Calculated properties

Crystal & System & Functional & Remark & Reaction threshold energy from thermochemistry at 0 K [eV] \\
\hline
gas-phase dissociative ionization e⁻ + Ta(NMe2)4 → Ta(NMe2)3 + NMe2⁺ (rearranged) + 2 e⁻ & - & ωB97M-V//ωB97X-D3(BJ) & not checked against measurements & 9.38 \\
gas-phase dissociative ionization Mg(OH)(acac) + e⁻ → Mg(OH) + acac⁺ (rearranged) + 2 e⁻ & acac: acetylacetonato & PBE0-D3(BJ)//ωB97X-D3(BJ) & not checked against measurements & 13.38 \\
gas-phase dissociative ionization e⁻ + NbF5(NCMe) → NbF5⁺ + MeCN + 2 e⁻ & NCMe: acetonitrile & PBE0-D3(BJ)//ωB97X-D3(BJ) & not checked against measurements & 13.96 \\
gas-phase dissociative ionization e⁻ + Ti(OMe)4 → Ti(OMe)3⁺ + OCH3 + 2 e⁻ & - & CCSD(T)//ωB97X-D3(BJ) & not checked against measurements & 10.72 \\
gas-phase ion-pair formation e⁻ + SiI(OMe)3 → SiI(OMe)2⁻ + OCH3⁺ (rearranged) + e⁻ & - & CCSD(T)//ωB97X-D3(BJ) & not checked against measurements & 9.94 \\
the gas-phase dissociative electron attachment e⁻ + MoO2H(iPr-amd) → MoO2(iPr-amd) + H⁻ & iPr-amd: N,N'-diisopropylacetamidinato & PBE0-D3(BJ)//ωB97X-D3(BJ) & not checked against measurements & 1.74 \\
the gas-phase dissociative ionization e⁻ + LaCp2(SiH3) → LaCp2 + SiH3⁺ + 2 e⁻ & - & PBE0-D3(BJ)//ωB97X-D3(BJ) & not checked against measurements & 10.76 \\
gas-phase dissociative ionization e⁻ + GeMe3(OSiH3) → GeMe2(OSiH3)⁺ + CH3 + 2 e⁻ & - & CCSD(T)//ωB97X-D3(BJ) & not checked against measurements & 9.97 \\
the gas-phase dissociative ionization e⁻ + TiCl3(dmae) → TiCl3⁺ + dmae + 2 e⁻ & dmae: 2-dimethylaminoethoxo & r²SCAN-D4//ωB97X-D3(BJ) & not checked against measurements & 13.00 \\
dissociative electron capture by gaseous Mn(CF3)(CO)4 to form the Mn(CO)4⁻ anion and neutral CF3 & - & ωB97M-V//ωB97X-D3(BJ) & not checked against measurements; far from the other functionals; the double hybrid and the other functionals disagree & 1.04 \\
gas-phase dissociative electron attachment e⁻ + GaMe2(iPr-amd) → GaMe2⁻ + iPr-amd & iPr-amd: N,N'-diisopropylacetamidinato & ωB97M-V//ωB97X-D3(BJ) & not checked against measurements & 3.30 \\